alpha-aluminum(III) oxide (#167), Si(Al)–V(Al) complex, charge -1, spin 1/2, about C1 symmetry, nucleus: Al with 6 O at 1.83 to 1.97 Å, 1.87 Å from the atom with the most spin by PBEsol on HSE06 geometries => ²⁷Al C_Q -1.91 MHz, spin-up minus spin-down electron count in the atom's Voronoi cell -0.004 electrons